DFT results

At the r2SCAN level, a (10-10) slab of trigonal Mo2Zn (P-3m1) (slab thickness = 19.1 Å) shows a surface energy of 3.16 J/m2. According to PBEsol, a (11-20) slab of trigonal HfTiNbN3 (P3m1) (slab thickness = 9.3 Å) has a surface energy of 2.70 J/m2. At the PBEsol level, the (100) surface of Rb2PdH4 (I4/mmm) (6.0 Å film) shows a surface energy of 0.20 J/m2. According to HSE06, the (100) surface of TiPt3 (I4/mmm) (5.8 Å film) (remark: doubtful: it includes the strain energy of another functional's geometry) has a surface energy of 2.54 J/m2. At the r2SCAN level, the (110) surface of Ru4RhPt3 (P4mm) (5.7 Å film) shows a surface energy of 2.75 J/m2. At the PBEsol level, a (0001) slab of trigonal EuCd2Sb2 (P-3m1) (slab thickness = 7.4 Å) shows a surface energy of 0.43 J/m2. At the vdW-DF-cx level, the (11-20) surface of CoPdGe2Si2 (R3m) (7.9 Å film) (remark: doubtful: it includes the strain energy of another functional's geometry) shows a surface energy of 1.28 J/m2. According to MACE-MPA-0 (machine-learned potential), the (101) surface of Ta2Mo3 (P4/mmm) (12.5 Å film) has a surface energy of 3.29 J/m2. According to HISS, a (11-20) slab of hexagonal NbAu2 (P6/mmm) (slab thickness = 11.6 Å) (remark: doubtful: it includes the strain energy of another functional's geometry) has a surface energy of 2.13 J/m2. According to HISS, a (110) slab of orthorhombic Tl2Cu2GeTe4 (Fmm2) (slab thickness = 4.1 Å) (remark: doubtful: it includes the strain energy of another functional's geometry) has a surface energy of 0.23 J/m2. According to HSE06, a (010) slab of monoclinic La5YAs6 (C2/m) (slab thickness = 6.4 Å) (remark: doubtful: it includes the strain energy of another functional's geometry) has a surface energy of 1.29 J/m2. At the r²SCAN+rVV10 level, a (100) slab of cubic Rb2MnHgCl6 (Fm-3m) (slab thickness = 10.8 Å) (remark: not the ground state) shows a surface energy of 0.36 J/m2.